Q: What does transition-state theory on optB88-vdW//r²SCAN+rVV10 give for bis(ethylcyclopentadienyl)ruthenium adsorbed on a full inhibitor layer of (diethylamino)trimethylsilane (bound by SiMe3(NEt2) + H* → SiC3H9* + C4H11N; 2.8 per nm²), less one molecule per cell, on a-SiO2 (4.1 OH/nm²) (1.45 nm² supercell) (remark: not checked against measurements; one patch of a glass that a learned potential made; the slab has a lower form; with estimated vibrations)?
A: The kB T² d ln k_des/dT for molecular desorption at 250 °C is 0.99 eV, the log10 k_des (k_des in s⁻¹) for desorption of the intact molecule at 150 °C is 6.5, the log10 k_des (k_des in s⁻¹) for desorption of the intact molecule at 250 °C is 8.8 and the log10 k_des (k_des in s⁻¹) for desorption of the intact molecule at 350 °C is 10.3.